First-principles data

According to HSE, AlSb (F-43m) (at 2 GPa) has a calculated smallest direct gap of 2.558 eV. When AlSb (zincblende, F-43m) at ambient pressure is measured, the smallest direct gap is 2.3 eV (0 K, at zone centre).
At the SCAN+rVV10 level, SrPb2SnO (#123) (remark: doubtful) shows a density of states within about 0.2 eV of the Fermi level of 0.183 states/eV per atom.
According to HSE, Cd5In2S8 (#119) has a calculated band gap of 2.2 eV.
At the r²SCAN level, CaAl2O4 (Cmcm) shows a density of 3.950 g/cm³, a mean distance to the nearest neighbour of 1.946 Å, a lattice constant a of 2.909 Å, a lattice constant b of 9.504 Å, a lattice constant c of 9.613 Å and a mean distance from the Al site to its 6 nearest neighbours of 1.955 Å. Measurements on CaAl2O4 (P21/c) find a density of 2.98 g/cm³ (printed as relative density).
At the r²SCAN level, Hf4CuGa (#97) (keeping the Ta4CuGa lattice) (remark: without LO-TO splitting) shows a highest zone-center phonon frequency of 283 cm-1.
At the GAM level, TiAgZnGa (P4mm) shows a volume of 16 Å³/atom.
According to evGW0@r2SCAN, CsRbHOCl (P1) has a calculated band gap of 6.0 eV.
According to TASK, Na3LiSr2O4 (Cm) (+2% biaxial strain in the (100) plane, other dimensions held) has a calculated band gap of 5.2 eV.
At the SevenNet-0 (machine-learned potential) level, L12 TiNi3 shows a formation energy of -0.5 eV/atom. When TiNi3 (DO24, P63/mmc) is measured, the formation enthalpy is -140 kJ/mol, or -0.36 eV/atom.
At the LDA level, Ca2MoSeO8 (#82) (remark: doubtful) shows a hole mass (harmonic mean over directions) of 3.134 m_e.
According to rVV10, ordered Ga0.5Al0.5Se (#187) has a volume of 26 Å³/atom.
According to PET-OMat-S (machine-learned potential), LuScB2O6 (R-3) (+1% uniaxial strain along [0001], other dimensions held) has a lowest optical phonon at the zone centre (negative if imaginary) of 135.8 cm⁻¹.